Simulation summary

## orthorhombic Ba2SrO3 (Immm, #71), Cr_Sr
r2SCAN with HSE06 band edges results
no-phonon line energy for electron trapping by the defect in charge state +3: 2.23 eV
relaxation energy for electron capture in charge state +3: 1.12 eV
mean phonon energy Eph for capture of an electron by the +3 charge state: 84 meV
lower bound on the electron–phonon coupling strength (Huang–Rhys S) for electron capture at defect charge +3: 13.4
classical nonradiative multiphonon (NMP) barrier for electron capture in charge state +3: 0.27 eV
peak photon energy emitted if electron capture by the +3 charge state is radiative: 1.10 eV

## hexagonal BaPd3Cu2 (P6/mmm, #191), (0001)-oriented surface, terminated by a half-occupied layer of BaCu2, with 3 Pd beneath
r2SCAN meta-GGA results
work function φ: 3.0 eV

## cubic yttrium oxide (Ia-3, #206), vacancy-assisted diffusion of substitutional Ti on Y sites, bixbyite, doubly negative
HSE06 hybrid DFT results
migration barrier in all three dimensions: 2.73 eV

## orthorhombic YGaS3 (Ama2, #40), V_Ga, in the growth limit that most favours this defect
r2SCAN+rVV10 with HSE06 band edges results
remark: further charges may be stable
formation energy in the +3 charge state with the Fermi level at the valence band maximum: -0.05 eV
formation energy in the +2 charge state with the Fermi level at the valence band maximum: 0.37 eV
formation energy in the +1 charge state with the Fermi level at the valence band maximum: 0.61 eV
formation energy in the 0 charge state with the Fermi level at the valence band maximum: 2.25 eV
formation energy in the -1 charge state with the Fermi level at the valence band maximum: 3.52 eV
formation energy in the -2 charge state with the Fermi level at the valence band maximum: 5.53 eV

## cubic ordered GaAs0.875P0.125 (F-43m, #216), O_P
r2SCAN with HSE06 band edges results
(+1/0) donor level above the valence band: 0.73 eV
(+1/0) donor level below the conduction band: 0.76 eV
(0/-1) acceptor level above the valence band: 1.01 eV
(0/-1) acceptor level below the conduction band: 0.48 eV

## monoclinic InAlSe3 (C2/m, #12)
r2SCAN+rVV10 results
E_f: -0.8 eV atom⁻¹

## Ta3Ge (I-4), dilute Si solute
r2SCAN meta-GGA results
remark: it replaces Ge; with a chemical potential of -1.24 eV for the replaced atom
enthalpy of solution from the pure element: -1.84 eV

## L21 ScAg2In, (111)-oriented surface, Sc-terminated, with Ag beneath
r2SCAN meta-GGA results
work function φ: 3.0 eV

## cubic inverse perovskite Ca3GeO, self-localized electron
r2SCAN meta-GGA results
remark: no self-trapped carrier was found
self-trapping energy: 0.00 eV

## trigonal Nb3TeI3Cl4 (P3m1, #156)
r2SCAN+rVV10 results
electrostatic potential step across the monolayer: 0.15 eV
layer thickness between outermost atomic planes: 3.66 Å
monolayer strain on release from the crystal: 0.2 %
interlayer spacing in the crystal: 6.60 Å
shortest interlayer contact: 3.61 Å

## trigonal InSiO3 (P-31m, #162), (10-10)-oriented surface, terminated by 2 O, with Si beneath
r2SCAN meta-GGA results
surface relaxation Δz of the outer O atoms (relative to the slab center, outward positive): 0.20 Å

## rhombohedral sodium hexafluoroarsenate, (01-12)-oriented surface, F-terminated, with 2 F beneath
r2SCAN meta-GGA results
surface relaxation Δz of the outer F atoms (relative to the slab center, outward positive): 0.03 Å

## orthorhombic Ni5Pt3 (Cmmm, #65), (001)-oriented surface, Ni2Pt2-terminated, with Ni3Pt beneath and, on the other side, Ni3Pt-terminated, with Ni2Pt2 beneath
r2SCAN meta-GGA results
mean surface energy γ: 2.28 J/m2
half the trace of the mean surface stress tensor (tensile positive): 2.1 N/m

## petedunnite (CaZnSi2O6) (C2/c), (110) surface, ending in O over Zn, from the bulk band edges
r2SCAN meta-GGA results
IP: 7.7 eV

## tetragonal ordered Mg0.5Zn0.5Se (P-4m2, #115), Zn_Mg, in the growth limit that most favours this defect
r2SCAN+rVV10 with HSE06 band edges results
formation energy in the +2 charge state with the Fermi level at the valence band maximum: 0.53 eV
formation energy in the +1 charge state with the Fermi level at the valence band maximum: 0.30 eV
formation energy in the 0 charge state with the Fermi level at the valence band maximum: -0.04 eV

## orthorhombic Y5ScIn6 (Immm, #71), (100)-oriented surface, Y5ScIn6-terminated, with Y5ScIn6 beneath
r2SCAN meta-GGA results
surface relaxation Δz of the outer Y atoms (relative to the slab center, outward positive): 0.09 Å
surface relaxation Δz of the outer Sc atoms (relative to the slab center, outward positive): 0.02 Å